compound & space group & theory & remark & mixing energy relative to CaBi2TiO6 and CaSb2TiO6 in the R3 structure [meV per atom] \\
\hline
rhombohedral CaBiSbTiO6 & R3 & HSE06 & doubtful: it includes the strain energy of another functional's geometry & 32.08 \\